First-principles data

Task: estimate the r2SCAN result for lead incorporated on the aluminum sublattice (Pb_Al) (site 3 of 3) in orthorhombic aluminum tetraoxycarbide [Cmc21] (6.25% Pb doping).
Answer: net spin moment of the cell 1 μB and largest spin moment on one atom 0.336 μB

Q: What does MACE-MPA-0 (machine-learned potential) give for ScHfZr2Ti4 [Amm2]?
A: The bulk modulus is 106 GPa.

Task: estimate the BEEF-vdW result for a neutral vacant aluminum site (Va_Al) in tetragonal Al2MoW5 [P-4m2] (simulation box of 32 atoms).
Answer: density of states within about 0.4 eV of the Fermi level 0.382 states/eV per atom

Task: estimate the HSE06 result for a (010)-oriented surface of orthorhombic Cu5Ag [Cmmm] (10.9-Å-thick slab) (remark: doubtful: it includes the strain energy of another functional's geometry).
Answer: surface energy 1.40 J/m²